tetragonal Pd3Se(100) surface (I-4, #82), film 12.6 angstroms in thickness | PBEsol | calculated E_gap 0.00 eV
monoclinic CdMg2O4Zn (Pm, #6), neutral Cd-site vacancy (site 2 of 2), 32-atom supercell | HSE06 | calculated width of the largest electronic gap close to EF 1.596 eV | calculated ε(lowest unoccupied) − ε(highest occupied) 0.375 eV | net spin magnetic moment per cell 2 Bohr magnetons | largest local spin magnetic moment μ_spin 0.587 Bohr magnetons
Cu3SiTe4 (I-42m), neutral Si vacancy, 32-atom cell | PBEsol | electronic DOS in a window of about ±0.4 eV centered on the Fermi energy 0.528 states/eV per atom
Ag4In (R-3m), (10-11) surface, 7.7 Å film | r2SCAN+D3(BJ) | E_vac − EF 4.02 eV